First-principles data

crystal, system, functional, remark, "E_B(O 1s) (adsorbate-free surface E_vac = 0, calibrated to one experimental line) [eV]", O 1s binding energy shift relative to the substrate peak [eV], initial-state part of BE(O 1s) − BE(substrate O 1s) [eV], final-state contribution to the O 1s core-level shift relative to the substrate peak [eV]
clean (1-102)-oriented α-Al2O3 surface, "O atom (bonded to C, and to Al of the surface; accepting an H bond from O) of intact adsorbed acetylacetone (enol), surface coverage 0.82 nm⁻²", r²SCAN ΔSCF on r²SCAN+rVV10 geometries, "at best metastable, as a reacted form is lower", 538.28, 2.26, 2.22, 0.04